Calculated properties

* Mn(BH4)2 (No. 118): r2SCAN energy separation to the next valence band of the same spin 0.14 eV